Computed values

Within DFT (r2SCAN), AlPdRuSc (#216) is found to have an abs. cross section per particle volume (small sphere in water, 400–700 nm) of 17 μm²/μm³ and an abs. cross section per particle volume (small sphere in water, 700–1350 nm) of 6.2 μm²/μm³.
CuGeSc (#189) was studied in DFT (r2SCAN), where its abs. cross section per particle volume (small sphere in water, 400–700 nm) equals 12 μm²/μm³ and its abs. cross section per particle volume (small sphere in water, 700–1350 nm) equals 4.3 μm²/μm³.
Within DFT (r2SCAN), Ag8CaIn4 (#139) is found to have an abs. cross section per particle volume (small sphere in water, 400–700 nm) of 18 μm²/μm³ and an abs. cross section per particle volume (small sphere in water, 700–1350 nm) of 3.3 μm²/μm³.
Within DFT (r2SCAN), AuNb2 (#129) is found to have an abs. cross section per particle volume (small sphere in water, 400–700 nm) of 11 μm²/μm³ and an abs. cross section per particle volume (small sphere in water, 700–1350 nm) of 4.2 μm²/μm³.
SrLaAuSi3 (Fmmm) was studied in DFT (r2SCAN), where its abs. cross section per particle volume (small sphere in water, 400–700 nm) equals 13 μm²/μm³ and its abs. cross section per particle volume (small sphere in water, 700–1350 nm) equals 6.6 μm²/μm³.
Within DFT (r2SCAN), Mg4RhIrIn2 (P-6m2) is found to have an abs. cross section per particle volume (small sphere in water, 400–700 nm) of 25 μm²/μm³ and an abs. cross section per particle volume (small sphere in water, 700–1350 nm) of 7.6 μm²/μm³.
Ti4GaGeN2 (P-6m2) was studied in DFT (r2SCAN), where its abs. cross section per particle volume (small sphere in water, 400–700 nm) equals 15 μm²/μm³ and its abs. cross section per particle volume (small sphere in water, 700–1350 nm) equals 5.9 μm²/μm³.
Within r2SCAN+U, FeNiO6Sr2 (#225) is found to have an abs. cross section per particle volume (small sphere in water, 400–700 nm) of 20 μm²/μm³ and an abs. cross section per particle volume (small sphere in water, 700–1350 nm) of 19 μm²/μm³.
Within DFT (r2SCAN), Ag2AsBaGe (#107) is found to have an abs. cross section per particle volume (small sphere in water, 400–700 nm) of 15 μm²/μm³ and an abs. cross section per particle volume (small sphere in water, 700–1350 nm) of 9.9 μm²/μm³.
Within DFT (r2SCAN), Sr2CaPt7Si2 (R-3m) is found to have an abs. cross section per particle volume (small sphere in water, 400–700 nm) of 23 μm²/μm³ and an abs. cross section per particle volume (small sphere in water, 700–1350 nm) of 4.3 μm²/μm³.
Within DFT (r2SCAN), HfMg2Pd8 (#12) is found to have an abs. cross section per particle volume (small sphere in water, 400–700 nm) of 15 μm²/μm³ and an abs. cross section per particle volume (small sphere in water, 700–1350 nm) of 4.8 μm²/μm³.
AuBaGa2In (#44) was studied in DFT (r2SCAN), where its abs. cross section per particle volume (small sphere in water, 400–700 nm) equals 17 μm²/μm³ and its abs. cross section per particle volume (small sphere in water, 700–1350 nm) equals 5.3 μm²/μm³.
Within DFT (r2SCAN), AlB4Zr3 (#47) is found to have an abs. cross section per particle volume (small sphere in water, 400–700 nm) of 12 μm²/μm³ and an abs. cross section per particle volume (small sphere in water, 700–1350 nm) of 5.3 μm²/μm³.
Within r2SCAN+rVV10, Bi2CsTl6 (#123) is found to have an abs. cross section per particle volume (small sphere in water, 400–700 nm) of 15 μm²/μm³ and an abs. cross section per particle volume (small sphere in water, 700–1350 nm) of 5.6 μm²/μm³.
AlCu2Pt6 (#136) was studied in DFT (r2SCAN), where its abs. cross section per particle volume (small sphere in water, 400–700 nm) equals 15 μm²/μm³ and its abs. cross section per particle volume (small sphere in water, 700–1350 nm) equals 3.0 μm²/μm³.
Within DFT (r2SCAN), GeNb2 (#139) is found to have an abs. cross section per particle volume (small sphere in water, 400–700 nm) of 14 μm²/μm³ and an abs. cross section per particle volume (small sphere in water, 700–1350 nm) of 4.4 μm²/μm³.
Within DFT (r2SCAN), HfYZn4 (#47) is found to have an abs. cross section per particle volume (small sphere in water, 400–700 nm) of 21 μm²/μm³ and an abs. cross section per particle volume (small sphere in water, 700–1350 nm) of 6.7 μm²/μm³.
Within DFT (r2SCAN), ScPd2AgGa2 (P-3m1) is found to have an abs. cross section per particle volume (small sphere in water, 400–700 nm) of 24 μm²/μm³ and an abs. cross section per particle volume (small sphere in water, 700–1350 nm) of 5.0 μm²/μm³.
Within DFT (r2SCAN), RhSe2 (Pnnm) is found to have an abs. cross section per particle volume (small sphere in water, 400–700 nm) of 9.2 μm²/μm³ and an abs. cross section per particle volume (small sphere in water, 700–1350 nm) of 9.5 μm²/μm³.
Within DFT (r2SCAN), BaCa2MgZn4 (R-3m) is found to have an abs. cross section per particle volume (small sphere in water, 400–700 nm) of 30 μm²/μm³ and an abs. cross section per particle volume (small sphere in water, 700–1350 nm) of 4.8 μm²/μm³.
Al3NiPdRhZr3 (#174) was studied in DFT (r2SCAN), where its abs. cross section per particle volume (small sphere in water, 400–700 nm) equals 13 μm²/μm³ and its abs. cross section per particle volume (small sphere in water, 700–1350 nm) equals 3.8 μm²/μm³.
Within DFT (r2SCAN), B6Cr2Th (#71) is found to have an abs. cross section per particle volume (small sphere in water, 400–700 nm) of 17 μm²/μm³ and an abs. cross section per particle volume (small sphere in water, 700–1350 nm) of 4.8 μm²/μm³.
Within DFT (r2SCAN), AgY2Zn16 (#160) is found to have an abs. cross section per particle volume (small sphere in water, 400–700 nm) of 10 μm²/μm³ and an abs. cross section per particle volume (small sphere in water, 700–1350 nm) of 4.8 μm²/μm³.
Cd3Tb (#194) was studied in DFT (r2SCAN), where its abs. cross section per particle volume (small sphere in water, 400–700 nm) equals 22 μm²/μm³ and its abs. cross section per particle volume (small sphere in water, 700–1350 nm) equals 4.6 μm²/μm³.
Ba2Ni5Zn12 (R-3m) was studied in DFT (r2SCAN), where its abs. cross section per particle volume (small sphere in water, 400–700 nm) equals 15 μm²/μm³ and its abs. cross section per particle volume (small sphere in water, 700–1350 nm) equals 5.8 μm²/μm³.
Within r2SCAN+rVV10, BiInZr (#139) is found to have an abs. cross section per particle volume (small sphere in water, 400–700 nm) of 12 μm²/μm³ and an abs. cross section per particle volume (small sphere in water, 700–1350 nm) of 4.9 μm²/μm³.
Within DFT (r2SCAN), Ag9GaZn2 (#123) is found to have an abs. cross section per particle volume (small sphere in water, 400–700 nm) of 28 μm²/μm³ and an abs. cross section per particle volume (small sphere in water, 700–1350 nm) of 1.3 μm²/μm³.
PdRhSn (#194) was studied in DFT (r2SCAN), where its abs. cross section per particle volume (small sphere in water, 400–700 nm) equals 21 μm²/μm³ and its abs. cross section per particle volume (small sphere in water, 700–1350 nm) equals 6.8 μm²/μm³.
Al3CuHf3Si2 (#189) was studied in DFT (r2SCAN), where its abs. cross section per particle volume (small sphere in water, 400–700 nm) equals 11 μm²/μm³ and its abs. cross section per particle volume (small sphere in water, 700–1350 nm) equals 4.3 μm²/μm³.
Rh3Zr5 (#193) was studied in DFT (r2SCAN), where its abs. cross section per particle volume (small sphere in water, 400–700 nm) equals 12 μm²/μm³ and its abs. cross section per particle volume (small sphere in water, 700–1350 nm) equals 4.1 μm²/μm³.
CoPd2Ti (#123) was studied in DFT (r2SCAN), where its abs. cross section per particle volume (small sphere in water, 400–700 nm) equals 9.3 μm²/μm³ and its abs. cross section per particle volume (small sphere in water, 700–1350 nm) equals 2.2 μm²/μm³.
IrLaSi3 (#107) was studied in DFT (r2SCAN), where its abs. cross section per particle volume (small sphere in water, 400–700 nm) equals 13 μm²/μm³ and its abs. cross section per particle volume (small sphere in water, 700–1350 nm) equals 4.7 μm²/μm³.